First-principles data

Crystal & Space group & Case & Functional & Remark & Result \\
\hline
gaseous TiF(NMe2)⁻ & - & doublet, anion of: (dimethylamido)fluorotitanium & ωB97M-V//ωB97X-D3(BJ) & - & ΔE$_{el}$(doublet → quartet) 0.40 eV \\
gas-phase reaction RuCpEt(CO)2 → RuEt(CO)2 + Cp & - & - & ωB97M-V//PBE0-D3(BJ) & not checked against measurements; unsure, as CCSD(T) disagrees & bond dissociation enthalpy at 298 K 369.5 kJ/mol; Gibbs free energy change of the reaction at 298 K and 1 bar 307 kJ/mol; Gibbs free energy change of the reaction at 500 K and 1 bar 264 kJ/mol; Gibbs free energy change of the reaction at 700 K and 1 bar 222 kJ/mol \\
COS on the Si(100)-(2×1):Cl surface, one Cl on every dimer atom & - & molecularly adsorbed at 0.85 per nm² & RPBE-D3//r2SCAN+rVV10 & not checked against measurements & adsorption energy E$_{ads}$ (negative = exothermic) -0.16 eV \\
the gas-phase reaction HfCp2Cl2 + Si(NH2)4 → Hf(NHSi(NH2)3)CpCl2 + CpH & - & second reactant: a molecular model of an amino group; surface modeled: silicon nitride & ωB97M-V//ωB97X-D3(BJ) & another of the model's groups binds in the highest saddle, which may lie too low & Eckart κ(T) for the highest transition state at T = 100 °C 4.4; Eckart κ(T) for the highest transition state at T = 200 °C 2.4; Eckart κ(T) for the highest transition state at T = 300 °C 1.8; Eckart κ(T) for the highest transition state at T = 400 °C 1.5 \\
unsupported (101) slab of rutile TiO$_{2}$ (space group P42/mnm) containing 5 cation layers & - & before adsorption & r2SCAN+rVV10 & not checked against measurements & average net cation charge from Bader analysis in cation layer 1 from the surface, mean of both surfaces 2.29 e; average net cation charge from Bader analysis in cation layer 2 from the surface, mean of both surfaces 2.36 e; average net cation charge from Bader analysis in cation layer 3 from the surface, mean of both surfaces 2.36 e \\
bare, unpassivated (110) RuAl & - & Ta atom (bonded to 5 F, and to 2 Ru and Al of the surface) of intact adsorbed TaF5, surface coverage 1.00 nm⁻² & PBEsol ΔSCF on r2SCAN+rVV10 geometries & its lab check passed, but had no case like this; its calibration, in a metal, may not carry over; less sure for a transition metal in a compound & BE(Ta 4f7/2) relative to the Fermi edge with single-line experimental calibration 25.05 eV \\
CH3NCHC adsorbed on Co/Si-terminated CoSi(100) & - & - & RPBE//rev-vdW-DF2 & the same calculation in rev-vdW-DF2 missed its lab check & energy of formation from CH$_{4}$(g), NH$_{3}$(g) and H$_{2}$(g) 4.32 eV \\
gas-phase reaction Zr(N(CH3)2)4 + Si(OH)(NH2)3 → Zr(OSi(NH2)3)(N(CH3)2)3 + HN(CH3)2 & - & second reactant: a molecular model of a silanol on nitride; surface modeled: silicon nitride & ωB97X-D3(BJ) & the new group bends back onto the metal, which a surface may not allow & length of the newly formed Zr–O bond in the first product 2.04 Å; MBO(Zr–O) for the new bond in the first product 0.77; Hirshfeld charge of Zr in the first product 0.69 e \\
amorphous 1:1:2 indium-gallium-zinc oxide & - & 12 O atoms (those within 4 Å of the defect) at an O vacancy (charge +2; the missing O was bonded to 1 In, 1 Ga and 2 Zn; nearest metals Zn at 2.4 Å, Zn at 2.4 Å, Ga at 2.6 Å, Zn at 3.3 Å and Ga at 3.4 Å) & DFT (r2SCAN) & not checked against measurements; a learned potential made the glass; includes a lasting rearrangement of the glass; without the cell's charged background, about 0.2 eV higher per unit of positive charge & average defect-induced change in the initial-state O 1s binding energy of the same atoms -0.36 eV \\
amorphous In-Ga-Zn oxide (In:Ga:Zn = 5:1:3) & - & 8 Ga atoms, defect-free, quenched sample 4 & r2SCAN with semicore states & such values missed their lab check; a learned potential made the glass & mean abs(C_Q) of Ga-71 over all sites 16.0 MHz; magnitude of the ⁷¹Ga quadrupole coupling constant C_Q averaged over the 6 atoms with 4 O nearest neighbors 16.2 MHz \\
BN (boron nitride) & F$\bar{4}$3m, no. 216 & shear plane (111), shear direction [$\bar{1}$$\bar{1}$2], remaining stresses zero & DFT (PBEsol) & the same calculation in r2SCAN missed its lab check & τ$_{ideal}$ (true shear stress, first peak) 91.8 GPa \\
gas-phase dissociative ionization e⁻ + AlMe(CF3) → AlMe⁺ + CF3 + 2 e⁻ & - & - & r2SCAN-D4//ωB97X-D3(BJ) & not checked against measurements & thermochemical reaction threshold ΔE(0 K) 9.52 eV \\
Si monomer on Mo(110) & - & - & DFT (PBEsol) & the same calculation in r2SCAN+rVV10 missed its lab check on barriers & hopping barrier along the easiest diffusion direction 0.741 eV \\
Sr$_{5}$Al$_{9}$ & R$\bar{3}$m, no. 166 & r2SCAN lattice parameters and atomic positions & r2SCAN + spin-orbit coupling + Boltzmann transport with a constant mean free path & not checked against measurements & transverse ordinary magnetoresistance Δρ/ρ$_{0}$ (three-axis mean, B × mean free path = 100 T·nm) 3.5 %; transverse ordinary magnetoresistance Δρ/ρ$_{0}$ (three-axis mean, B × mean free path = 1000 T·nm) 100 %; longitudinal orbital MR ratio [ρ(B) − ρ(0)]/ρ(0) at Bℓ = 100 T nm, three-axis mean 1.9 %; longitudinal orbital MR ratio [ρ(B) − ρ(0)]/ρ(0) at Bℓ = 1000 T nm, three-axis mean 31 % \\
the aqueous reaction HF + SiH3Cl → HCl + SiH3F & - & undissociated molecules at 1 mol/L in pure water, no explicit solvent & PBE0-D3(BJ)/SMD//B3LYP-D4 & checked against only a few measurements; the continuum hydrates HF too weakly & free energy of reaction ΔG$_{r}$ (T = 25 °C) -19.2 kJ/mol \\
amorphous InZnO_x (In/Zn = 5/1) & - & O atom (bonded to 3 In; 2.87 Å from the defect) at an O vacancy holding two H (charge +2; as one H on metal and a hydroxyl; the missing O was bonded to 4 In and 1 Zn; nearest metals Zn at 2.0 Å, In at 2.3 Å, In at 2.6 Å, In at 2.7 Å and In at 2.8 Å) & HSE06 on r2SCAN geometries & such values missed their lab check; a learned potential made the glass & ¹⁷O NMR quadrupolar coupling parameter C_Q 5.50 MHz \\
scission of surface-bound Al(CH$_{3}$)$_{3}$Cl into surface-bound Al(CH$_{3}$)$_{2}$Cl and CH$_{3}$ on the Al/Sc termination of Al$_{3}$Sc(111) & - & - & optB88-vdW//rev-vdW-DF2 & the same calculation in rev-vdW-DF2 missed its lab check; an adsorbate has partly split & energy barrier for the surface reaction from the adsorbed initial state 0.51 eV \\
amorphous InZnO_x (In/Zn = 1/1) & - & In atom (bonded to 5 O; 2.64 Å from the defect) at interstitial H (charge +1; as a hydroxyl; nearest metals In at 2.6 Å, In at 2.6 Å, In at 2.7 Å, In at 2.8 Å and In at 2.8 Å) & LAK on r2SCAN geometries & such values missed their lab check, which had only other elements; a learned potential made the glass; includes a lasting rearrangement of the glass & ¹¹⁵In quadrupolar coupling constant C_Q -181 MHz \\
carbon at the coherent interface between copper (111) and bilayer hexagonal BN & - & solute coverage 1 atom per 0.66 nm², 1:1 coincidence cell, 0° rotation, BN strained 0.7% and 0.7% & RPBE+D4 & not checked against measurements; an idealized interface, with no sites tried inside the BN & solute binding energy at the most stable site relative to an interstitial site in bulk Cu, negative if bound -0.32 eV \\
wurtzite AlN with Ca on 8.33% of the cation sites and Ti on 8.33% of the cation sites & - & (0001) film at 0% biaxial strain, one quasi-random Al40Ca4Ti4N48 cell & DFT-LDA & not checked against measurements & a-axis lattice parameter 3.162 Å; c-axis length 4.976 Å \\
OH-terminated amorphous Al$_{2}$O$_{3}$ (7.2 OH nm⁻²) & - & reaction [C5H7O2]* + MoOF4 → F* + [C5H7O2]MoOF3* at a full inhibitor layer of acetylacetone (enol) (bound by Hacac + OH* → C5H7O2* + H2O; 3.6 per nm²), less one molecule per cell,, 1.11 nm² surface unit cell & r2SCAN+rVV10 & one patch of a glass that a learned potential made; the slab has a lower form & transition-state Mo–O distance (reacting atoms) 2.35 Å; transition-state F–Al distance (reacting atoms) 2.55 Å; transition-state Mo–F distance (reacting atoms) 2.07 Å \\
180° ferroelectric domain wall lying in the (10$\bar{1}$0) plane of wurtzite SiC & - & IDB* (zigzag) inversion domain wall, biaxial strain +4% normal to the polar axis & r2SCAN+rVV10 & this method missed its lab check & excess length normal to the domain wall 4 pm \\
[Cr(H$_{3}$SiO$_{4}$)(H$_{2}$O)$_{5}$]2+ in water & - & octahedral, quartet, ligand bound by 1 O, protonated at O ×3; ligand, in any protonation state: silicate & B3LYP-D4/C-PCM with no outer waters & - & highest harmonic frequency 3806 1/cm \\
reaction of adsorbed hfac with adsorbed HCOOH to give adsorbed Hhfac and adsorbed HCOO on Ir(111) & - & Hhfac: hexafluoroacetylacetone (enol), hfac: hexafluoroacetylacetonate & harmonic transition-state theory on r2SCAN+rVV10//rev-vdW-DF2 & the same calculation in rev-vdW-DF2 missed its lab check on barriers & log10 of the reverse rate coefficient in s⁻¹ per surface site at 300 °C, for unit coverages of the reacting species 7.8 \\